Computed values

According to HSE06 hybrid DFT, the (110) surface of KBaHgSb (space group F-43m) (5.8 Å film) has a mean distance to the nearest neighbour of 3.482 Å, a distance between the film's outermost nuclei of 3.975 Å and a shortest distance between two atoms of 3.367 Å.
According to r2SCAN meta-GGA, Vac_{Sn}^× in YRh3Sn2 (space group P6mm) (36-atom simulation cell) has a density of states within about 0.4 eV of the Fermi level of 0.429 states/eV per atom.
According to PBE0, Vac_{Sc}^× (site 1 of 2) in ordered Sc0.8In0.2N (space group R-3m) (30-atom simulation cell) has a theoretical widest gap near the Fermi level of 2.007 eV and a theoretical gap between filled and empty levels of 0.000 eV.
At the r2SCAN meta-GGA level, Si_{O} in 2H-ScCuO2 (1 in every 16 substituted) shows a mean distance from the doped site to its nearest neighbour of 2.247 Å and a change in volume per atom of 0.619 %.
At the r²SCAN+D3(BJ)-ATM level, a neutral Sr-on-Hf antisite in Ba2SrHf2O7 (space group I4/mmm) (24-atom cell) shows a net spin moment of the cell of 2 μB and a largest spin moment on one atom of 0.381 μB.
According to GFN1-xTB (tight binding), InGa4BP6 (space group Cm) has a volume of 21.2 Å³ per atom.
At the r2SCAN meta-GGA level, Nb_{Ga} in Heusler Co2MnGa (space group Fm-3m) (1 in every 8 substituted) shows a density of states within about 0.4 eV of the Fermi level of 0.711 states/eV per atom, a spin polarisation near the Fermi level of 3.94 %, a net spin moment of the cell of 37.05 μB and a largest spin moment on one atom of 3.206 μB.
At the EV93 level, an atomically thin sheet of ordered InSe0.5S0.5 shows an electron affinity of 3.82 eV.
At the optPBE-vdW level, F_{i}^× in ordered Sr0.5Ca0.5CrO4 (space group I-4m2) (36-atom simulation cell) shows a net spin moment of the cell of 1.002 μB and a largest spin moment on one atom of 0.467 μB.
At the r2SCAN meta-GGA level, a (110) slab of NiCuAl2 (space group Fm-3m) (8.2 Å thick) shows a work function of 4.79 eV.
According to BEEF-vdW, Ti_{Hf} in MgHfZrPd (space group P4mm) (1 in every 8 substituted) has a density of states within about 0.4 eV of the Fermi level of 0.627 states/eV per atom.
According to r2SCAN meta-GGA, MgGa2Se2Te2 (space group P1) has a lattice constant a of 5.967 Å, a lattice constant b of 6.035 Å and a lattice constant c of 6.981 Å.
According to PET-OMat-S (machine-learned potential), Ba4SnPbBi5 (space group Pm) has a shear modulus (Hill average) of 12.69 GPa, a Young's modulus (Hill average) of 33.22 GPa, a highest zone-centre vibration of the computed cell of 118.2 cm⁻¹, an energy of mixing from Ba4Sn2Bi5 and Ba4Pb2Bi5 in the P2/m structure of -0.167 meV/atom, a Poisson's ratio (Hill average) of 0.309 and a longitudinal speed of sound in a polycrystal of 2.504 km/s.
According to rMGGAC, Ir2Rh3Co5 (space group P3m1) has a density of states within about 0.4 eV of the Fermi level of 1.032 states/eV per atom, a spin polarisation near the Fermi level of -19.40 % and a largest spin moment on one atom of 2.210 μB.
At the HSE06 hybrid DFT level, a (100) slab of LaMnFeSi2 (space group I-4m2) (4.0 Å thick) shows a theoretical band gap of 0.00 eV.
At the TM level, a (110) slab of LuFeNO (space group P4/mmm) (6.9 Å thick) shows a magnetic moment of 0.98 μB per atom.
According to r2SCAN meta-GGA, Cu6MnWSe8 (space group P-4m2) has a largest spin moment on one atom of 3.588 μB.
At the r2SCAN meta-GGA level, Sn_{Ge} (10-fold site) in LaGe5 (space group Immm) (1 in every 20 substituted) shows a substitution energy of -0.07 eV.
According to optB88-vdW, Nb5VNi2 (space group P-4m2) has a density of states within about 0.4 eV of the Fermi level of 1.220 states/eV per atom.
According to HSE06 hybrid DFT, Y_{Ir}^× in MgYIr4 (space group F-43m) (supercell size: 24 atoms, reference: pure elements) (remark: doubtful: it includes the strain energy of another functional's geometry) has a formation energy of 0.79 eV.
According to PBEsol0, Vac_{Se}^× (6-fold site) in Ca2Al2Se5 (space group P-3m1) (36-atom simulation cell) has a theoretical widest gap near the Fermi level of 0.884 eV and a theoretical gap between filled and empty levels of 0.000 eV.
According to r2SCAN meta-GGA, Ti_{Ta} in K2TaRuO6 (space group Fm-3m) (1 in every 4 substituted) (remark: not the ground state; doubtful: the cells may be in different spin or electronic states, so their differences needn't come from the stated change) has a density of states within about 0.4 eV of the Fermi level of 0.300 states/eV per atom, a spin polarisation near the Fermi level of 29.03 %, a net spin moment of the cell of 7.499 μB and a largest spin moment on one atom of 1.537 μB.
At the HSE06 hybrid DFT level, a (001) slab of Ag2Te2Se (space group C2/m) (17.1 Å thick) (remark: doubtful: it includes the strain energy of another functional's geometry) shows a surface energy of 0.72 J/m².
According to HSE06 hybrid DFT, a (100) slab of La4YSn3 (space group I4/mcm) (12.4 Å thick) has a density of states within about 0.2 eV of the Fermi level of 0.750 states/eV per atom.